Q: What does PBEsol give for tetragonal Pt-Pd compound PtPd₂(001) in I4/mmm (11.9 Å thick film)?
A: The electronic density of states near the Fermi level (within about 0.2 eV) is 2.112 states/eV per atom.

Task: estimate the PBE result for rhombohedral ordered Ga₀.₂Al₀.₈P(11-20) in R3m (7.8 Å thick film).
Answer: ⟨dNN⟩ 2.348 Å, film thickness t from the outermost nuclear positions 6.267 Å and minimum interatomic distance 2.335 Å

Task: estimate the PBEsol result for a neutral Al-site vacancy (site 3 of 4) in rhombohedral Al₄HfZrC₅ (aluminum hafnium zirconium carbide) in R3m (33-atom host supercell).
Answer: electronic density of states near the Fermi level (within about 0.4 eV) 0.267 states/eV per atom

Q: What does SevenNet-l3i5 (machine-learned potential) give for a neutral Si-site vacancy (site 1 of 2) in orthorhombic ordered Ge₀.₂₅Si₀.₇₅O₂ in Cmmm (24-atom host supercell, chemical potentials taken from the elemental phases)?
A: The formation energy E_f is 14.35 eV.

Task: estimate the PBEsol result for S replacing O (site 1 of 2) in tetragonal MnCr₂O₄ (manganese chromium oxide) in I4₁md (1 of 16 replaced) (remark: doubtful).
Answer: ΔE_sub 3.04 eV

Q: What does r2SCAN give for neutral antisite Ru on the Ni sublattice in rhombohedral RuNiGe₄ (ruthenium nickel germanide) in R-3m (24-atom host supercell)?
A: The electronic density of states near the Fermi level (within about 0.4 eV) is 0.485 states/eV per atom.

Task: estimate the LDA result for neutral interstitial Sb in rhombohedral Ga₂AlBSb₄ in R3m (32-atom host supercell, chemical potentials taken from the elemental phases) (remark: doubtful: it includes the strain energy of another functional's geometry).
Answer: formation energy E_f 2.64 eV

Q: What does PET-OMat-S (machine-learned potential) give for Co2HfSi2 in I4/mmm?
A: The average volume per atom is 13.4 Å3/atom.

Task: estimate the r2SCAN result for orthorhombic FeB₄(001) (4.5 Å thick film) (remark: doubtful: it includes the strain energy of another functional's geometry).
Answer: surface energy per unit area 2.69 J/m^2

Task: estimate the RPBE result for the (001) surface of karrooite (MgTi2O5) in Cmcm (15.2 Å film).
Answer: ionisation energy 6.00 eV

Task: estimate the PBEsol result for monoclinic ordered CoGe₀.₅Si₀.₅(100) in P2₁ (13.6 Å thick film).
Answer: electron work function 4.61 eV

Task: estimate the PBEsol result for tetragonal ordered Ta₀.₅Nb₀.₅Ru in P4/mmm.
Answer: lowest ω_opt(Γ) (< 0 if imaginary) 110.0 cm^-1